{"compound": "Cs2Te3(100) surface", "space_group": "Immm", "system": "d_slab = 8.8 Å", "method": "DFT-PBEsol", "theoretical smallest direct gap [eV]": 0.486}
{"compound": "YCu4AlGa", "space_group": "I-4m2", "method": "mBEEF", "D(E) averaged from about 0.4 eV below to about 0.4 eV above EF [states/eV per atom]": 0.330}
{"compound": "BeZn3Te3S", "space_group": "R3m", "method": "hybrid DFT (HSE06)", "V/N [A^3/atom]": 24.8}
{"compound": "WMo2SnS8", "space_group": "P-6m2", "system": "neutral V_S (site 3 of 4), 48 atoms per supercell", "method": "HSE06+D3(BJ)", "theoretical largest energy gap near the Fermi level [eV]": 0.337, "theoretical highest occupied to lowest unoccupied eigenvalue gap [eV]": 0.337}